Calculated properties

compound, space group, theory, shortest distance between two atoms [Å]
SnGeTe2, Cm, GGA-PBEsol, 2.843
Ni2Pt3Co, C2/m, GGA-PBEsol, 2.567